1. HfSiO₄ [Cmcm, orthorhombic]: DFT-PBE crystal density 6.58 g cm⁻³, formation energy ΔE_cp relative to the most competing phases 145 meV atom⁻¹, cohesive energy per atom 6.90 eV atom⁻¹ [expt.: HfSiO4 (hafnon, zircon type, I41/amd): density = 7 g/cm³]
2. LuAu₂Zn [R3̄m, rhombohedral]: DFT-r2SCAN formation enthalpy -0.65 eV atom⁻¹
3. Rb₃K₅Be₈O₁₂ [Pm, monoclinic]: r2SCAN+rVV10 formation enthalpy -2.33 eV atom⁻¹
4. NaSrBi [P6̄2m, hexagonal]: HSEsol formation enthalpy -0.88 eV atom⁻¹
5. K₂Ca₃Bi₃ [P6₃/mcm, hexagonal]: DFT-PBE net spin moment 0.00 Bohr magnetons per atom
6. Mg2ZnBeSe4 [I-4]: DFT-r2SCAN electronic part of the relative permittivity at the r²SCAN level 5.06
7. Ca2Ag3Pb [P-6m2]: DFT-r2SCAN bulk modulus K 48 GPa
8. EuNbO3 [Pm-3m]: DFT-r2SCAN maximum local magnetic moment 6.84 μ_B, μ_0M_s 1.23 T, abs(P(E_F)) 11 %, E(lowest non-FM order) − E(FM) 2 meV per magnetic atom
9. Ni₂As [P4/nmm, tetragonal]: DFT-r2SCAN volume per atom 12.4 A^3/atom
10. Sr₂AlRuO₆ [Fm3̄m, cubic]: DFT-r2SCAN volume per atom 11.4 A^3/atom
11. Ga₄B₉N₉Se₄ [P3m1, trigonal]: r2SCAN+rVV10 formation enthalpy -1.18 eV atom⁻¹
12. CuFeO(AsO₄) [C2/c, monoclinic], element: Fe: r2SCAN+U+V (U and V by linear response) maximum local magnetic moment (r2SCAN+U+V) 4.07 μ_B
13. BiAuTe [C2/c, monoclinic]: r2SCAN+rVV10 net spin moment 0.00 Bohr magnetons per atom
14. Tl₂AuInSe₄ [I4/mcm, tetragonal]: DFT-HSE06 calculated band-gap energy 0.17 eV
15. Sc₂Zr₅O₁₃ [P1, triclinic]: DFT-PBE net spin moment 0.00 Bohr magnetons per atom
16. UNpWB₆ [Pbam, orthorhombic]: DFT-r2SCAN crystal density 12.29 g cm⁻³, formation energy ΔE_cp relative to the most competing phases 2 meV atom⁻¹, cohesive energy per atom 6.67 eV atom⁻¹, electronic density of states at the Fermi level N(E_F) 0.28 per eV per atom